- TS for gas-phase protolytic ligand exchange between NbCl₅ and (CH₃)₃CNH₂ forming Nb((CH₃)₃CNH)Cl₄ with release of HCl, reaction path with spin multiplicity 1: ωB97X-D3(BJ) H-Cl distance (forming bond) 1.39 Å, H-Cl Mayer bond order (forming bond) 0.73
- a-In–Ga–Zn–O with cation ratio In:Ga:Zn = 3:1:2, O atom (neighbours Zn at 1.97 Å (which has 4 O), In at 2.10 Å (6 O), In at 2.16 Å (5 O), In at 2.31 Å (5 O)), defect-free, melt-quenched sample 1: LAK ΔSCF on r2SCAN geometries (remark: not checked against measurements; a learned potential made the glass) core-level O 1s binding-energy shift (relative to its element's mean in the defect-free film) -0.21 eV